Task: estimate the DFT (PBEsol) result for ruthenium incorporated on the tantalum sublattice (Ru$_\text{Ta}$) (10-fold site) in SiTa$_{2}$ [#62] (1/16 substitution).
Answer: ΔE$_{sub}$ 0.53 eV

Q: What does HSE06 hybrid DFT give for hydrogen incorporated on the oxygen sublattice (H$_\text{O}$) (site 4 of 4) in Ba$_{2}$O$_{7}$Si$_{2}$Zn [#15] (1/14 substitution)?
A: The ΔE$_{sub}$ is 6.10 eV.

Task: estimate the PET-OMat-S+D3(BJ) (machine-learned potential) result for arsenic incorporated on the carbon sublattice (As$_\text{C}$) in C$_{2}$O$_{2}$Rb [#2] (1/12 substitution).
Answer: ΔE$_{sub}$ 1.69 eV

Task: estimate the r2SCAN meta-GGA result for nickel incorporated on the iron sublattice (Ni$_\text{Fe}$) (site 2 of 2) in Fe$_{2}$KRbSe$_{4}$ [#5] (1/8 substitution).
Answer: ΔE$_{sub}$ 0.98 eV

Q: What does optB88-vdW give for Ta substituting for Ti in Ti3Pt [Pm-3n] (1 in 24) (remark: doubtful: it includes the strain energy of another functional's geometry)?
A: The ΔE$_{sub}$ is 0.20 eV.

Q: What does DFT-LDA give for sulfur incorporated on the oxygen sublattice (S$_\text{O}$) in Cu$_{2}$GeO$_{4}$ [#15] (1/16 substitution) (remark: doubtful: it includes the strain energy of another functional's geometry)?
A: The ΔE$_{sub}$ is 2.33 eV.

Q: What does r2SCAN meta-GGA give for lead incorporated on the germanium sublattice (Pb$_\text{Ge}$) in spinel GeNi$_{2}$O$_{4}$ (1/4 substitution)?
A: The ΔE$_{sub}$ is 3.03 eV.

Q: What does HSE06 hybrid DFT give for sulfur incorporated on the phosphorus sublattice (S$_\text{P}$) (3-fold site) in CdCsInP$_{2}$ [#12] (1/12 substitution)?
A: The ΔE$_{sub}$ is -0.48 eV.

Task: estimate the SevenNet-0+D3(BJ) (machine-learned potential) result for platinum incorporated on the copper sublattice (Pt$_\text{Cu}$) in delafossite CuO$_{2}$Sc [#166] (1/7 substitution).
Answer: ΔE$_{sub}$ 1.02 eV

Q: What does r2SCAN meta-GGA give for Ta substituting for Ba in rhombohedral BaBiO3 [R-3] (1 in 8)?
A: The ΔE$_{sub}$ is -1.15 eV.

Q: What does rev-vdW-DF2 give for sodium incorporated on the yttrium sublattice (Na$_\text{Y}$) (site 1 of 2) in cubic O$_{3}$Y$_{2}$ (1/16 substitution) (remark: doubtful: it includes the strain energy of another functional's geometry)?
A: The ΔE$_{sub}$ is 9.13 eV.

Q: What does N12 give for Si substituting for Al in MgInAlSe4 [I-4] (1 in 8) (remark: doubtful: it includes the strain energy of another functional's geometry)?
A: The ΔE$_{sub}$ is 2.03 eV.

Q: What does DFT (PBEsol) give for germanium incorporated on the aluminum sublattice (Ge$_\text{Al}$) in Al$_{2}$Y$_{3}$Zn$_{9}$ [#12] (1/4 substitution)?
A: The ΔE$_{sub}$ is 0.00 eV.

Task: estimate the HSE06 hybrid DFT result for gallium incorporated on the aluminum sublattice (Ga$_\text{Al}$) (site 2 of 2) in Ag$_{3}$Al$_{2}$Cu [#156] (1/8 substitution).
Answer: ΔE$_{sub}$ 0.08 eV

Task: estimate the HSE06 hybrid DFT result for aluminum incorporated on the gallium sublattice (Al$_\text{Ga}$) (site 2 of 2) in Ga$_{2}$GeIn$_{2}$Te$_{5}$ [#8] (1/6 substitution).
Answer: ΔE$_{sub}$ -0.20 eV

Task: estimate the r2SCAN+rVV10 result for tungsten incorporated on the niobium sublattice (W$_\text{Nb}$) (site 1 of 4) in Nb$_{7}$Ta$_{2}$ [#12] (1/28 substitution) (remark: doubtful: it includes the strain energy of another functional's geometry).
Answer: ΔE$_{sub}$ -0.05 eV

Task: estimate the r2SCAN+D3(BJ)-ATM result for germanium incorporated on the copper sublattice (Ge$_\text{Cu}$) in chalcopyrite BCuSe$_{2}$ (1/10 substitution).
Answer: ΔE$_{sub}$ 3.38 eV

Q: What does r2SCAN meta-GGA give for cadmium incorporated on the calcium sublattice (Cd$_\text{Ca}$) in Ba$_{2}$BiCaO$_{6}$ [#148] (1/4 substitution)?
A: The ΔE$_{sub}$ is 4.10 eV.

Q: What does r2SCAN meta-GGA give for titanium incorporated on the gallium sublattice (Ti$_\text{Ga}$) in D03 Fe$_{3}$Ga (1/8 substitution) (remark: doubtful)?
A: The ΔE$_{sub}$ is -0.69 eV.

Task: estimate the HSE06 hybrid DFT result for gallium incorporated on the cadmium sublattice (Ga$_\text{Cd}$) in As$_{3}$Cd$_{2}$CsMg$_{2}$ [#47] (1/8 substitution) (remark: doubtful: it includes the strain energy of another functional's geometry).
Answer: ΔE$_{sub}$ 0.61 eV

Task: estimate the PET-OMAD-S (machine-learned potential) result for bromine incorporated on the sulfur sublattice (Br$_\text{S}$) (next to 1 Cd and 3 Hg) in CdHg$_{3}$MgS$_{5}$ [#160] (1/20 substitution).
Answer: ΔE$_{sub}$ -0.38 eV

Q: What does HSE06 hybrid DFT give for silicon incorporated on the arsenic sublattice (Si$_\text{As}$) (site 3 of 5) in Al$_{2}$As$_{5}$B$_{4}$P [#8] (1/15 substitution) (remark: doubtful: it includes the strain energy of another functional's geometry)?
A: The ΔE$_{sub}$ is 0.80 eV.

Task: estimate the r2SCAN meta-GGA result for lead incorporated on the tantalum sublattice (Pb$_\text{Ta}$) (7-fold site) in B$_{4}$Ta$_{3}$ [#71] (1/15 substitution).
Answer: ΔE$_{sub}$ 7.43 eV

Task: estimate the r2SCAN meta-GGA result for arsenic incorporated on the tellurium sublattice (As$_\text{Te}$) (next to 3 Cd and 1 Mg) in Cd$_{3}$Mg$_{3}$S$_{4}$Te$_{2}$ [#156] (1/8 substitution).
Answer: ΔE$_{sub}$ 1.10 eV

Task: estimate the PET-OMAD-S (machine-learned potential) result for tin incorporated on the bismuth sublattice (Sn$_\text{Bi}$) in BaBiLi [#194] (1/8 substitution).
Answer: ΔE$_{sub}$ 1.23 eV

Task: estimate the MACE-MPA-0 (machine-learned potential) result for sulfur incorporated on the nitrogen sublattice (S$_\text{N}$) (site 2 of 2) in beta-NTa$_{2}$ (1/9 substitution).
Answer: ΔE$_{sub}$ 2.19 eV

Q: What does TM give for Na substituting for Pd in PdSe2 [Pa-3] (1 in 8) (remark: doubtful: it includes the strain energy of another functional's geometry)?
A: The ΔE$_{sub}$ is -1.02 eV.

Q: What does HSE06 hybrid DFT give for tin incorporated on the indium sublattice (Sn$_\text{In}$) in InOSr$_{3}$ [#221] (1/7 substitution) (remark: doubtful: it includes the strain energy of another functional's geometry)?
A: The ΔE$_{sub}$ is -1.21 eV.

Task: estimate the rVV10 result for I_S (site 6 of 6) in Mo3 Re1 S6 Te2 [P1] (substituted fraction x = 1/12).
Answer: ΔE$_{sub}$ 1.30 eV

Q: What does DFT (PBEsol) give for Cd substituting for Ga in Fr2AgGaF6 [Fm-3m] (1 in 4) (remark: doubtful)?
A: The ΔE$_{sub}$ is 2.88 eV.

Task: estimate the HSE06 hybrid DFT result for bismuth incorporated on the cadmium sublattice (Bi$_\text{Cd}$) (4-fold site) in As$_{3}$Cd$_{4}$Na [#166] (1/16 substitution).
Answer: ΔE$_{sub}$ 1.53 eV

Q: What does r2SCAN+SOC give for silicon incorporated on the arsenic sublattice (Si$_\text{As}$) (site 2 of 2) in As$_{2}$In$_{4}$PSb [#82] (1/8 substitution) (remark: doubtful: it includes the strain energy of another functional's geometry)?
A: The ΔE$_{sub}$ is 1.65 eV.